First-principles data

At the r2SCAN with semicore states level, an O atom (bonded to 2 In, 1 Ga and 1 Zn at 1.84 to 2.27 Å) in amorphous InGaZnO4 (a-InGaZnO4) (defect-free, quenched sample 4) (remark: such values missed their lab check; a learned potential made the glass) shows a ¹⁷O NMR quadrupolar coupling parameter C_Q of -2.86 MHz.